[r2SCAN] amorphous InGaZnO4 of low density (4.75 g/cm³), O atom (bonded to 3 In and 1 Ga; 2.45 Å from the defect) at interstitial H (charge -1; as a hydroxyl; nearest metals Zn at 2.4 Å, In at 2.5 Å, Zn at 2.5 Å, Zn at 2.9 Å and Ga at 3.1 Å) (remark: such values missed their lab check; a learned potential made the glass; metals trap two of the electrons, and in HSE06 such forms are almost never as stable as charge +1): ¹⁷O quadrupole coupling C_Q (eQV_zz/h) = 2.10 MHz, quadrupolar asymmetry parameter η_Q = 0.45